Simulation summary

ωB97M-V//r2SCAN+rVV10 gives the reaction Mo(CO)6 → MoC6O6(NH2)* (in which the surface's Si-N bond parts, with what it took from the surface in brackets) on amorphous Si3N4, surface groups: 4.3 NH2/nm² + 4.3 NH/nm² (1.16 nm² supercell) (remark: r2SCAN+rVV10 missed its lab check on barriers; its edge-sharing tetrahedra may be unusually reactive; one patch of a glass that a learned potential made; the slab has a lower form) a transition-state energy relative to the adsorbed state of 1.77 eV and a transition-state energy referenced to the reactants at infinite separation of 1.17 eV.
ωB97M-V//r2SCAN+rVV10 gives the etch step (*CH2)(*O)2SiF + HF(g) → (*O)2SiF2 + *CH3 (HF breaking the Si-C back bond; CH2 in place of one of the site's O neighbours) on hydroxylated α-cristobalite SiO2(101) surface with a single-silanol density of 4.9 OH/nm² (1.63 nm² surface cell) (remark: r2SCAN+rVV10 missed its lab check on barriers) an intrinsic barrier from the adsorbed state of 2.46 eV, an energy of the TS referenced to the separated reactants of 1.82 eV and a reverse barrier of 2.36 eV.
HSE06-D3(BJ)//r2SCAN+rVV10 gives the reaction Si3H8(g) + H* → Si2H5* + SiH4(g) (exchange with a surface group; the molecule's Si atom gives one of its own H atoms to the leaving group, and takes the surface's) at a surface Si atom on Si(001)-(2×1)-H surface (2.36 nm² surface cell) (remark: not checked against measurements) a forward reaction barrier from the adsorbed state of 1.60 eV, an apparent barrier referenced to separated reactants of 0.94 eV, a reverse barrier height with respect to the products in their adsorbed state of 1.72 eV and an overall energy barrier including desorption (largest rise from any state to a later one) of 1.60 eV.
rev-vdW-DF2//r2SCAN+rVV10 gives the etch step (*Ge)(*GeH)(*Si)Si(OH) + HF(g) + H2O(g) → (*GeH)(*Si)SiF(OH) + *GeH + H2O(g) (HF breaking the Si-Ge back bond, with H2O as the proton's relay) on (100) surface of Si0.5Ge0.5 whose dimers each carry OH on silicon and H on germanium, on alternate sides of the row (Si site, nearest neighbors before the step: O 1.66 Å, Si 2.36 Å, Ge 2.39 Å, Ge 2.47 Å, bond broken: 2.39 Å, cell area: 1.22 nm²) (remark: r2SCAN+rVV10 missed its lab check on barriers; one random arrangement of the alloy) a ΔE‡ relative to the adsorbed reactants of 1.77 eV, a ΔE‡ measured from the separated reactants of 0.56 eV and an energy barrier for the back reaction from the adsorbed product complex of 1.60 eV.
ωB97M-V//r2SCAN+rVV10 predicts that the reaction O-H* + Hf(OtBu)4 → O-Hf(OtBu)3* + tBuOH (Hf(OtBu)4 = tetrakis(tert-butoxo)hafnium) on amorphous HfO2 with 6.7 OH per nm² (2.39 nm² cell) (remark: r2SCAN+rVV10 missed its lab check on barriers; one patch of a glass that a learned potential made) has a transition-state energy relative to the adsorbed state of 0.58 eV and a transition-state energy referenced to the reactants at infinite separation of -2.12 eV.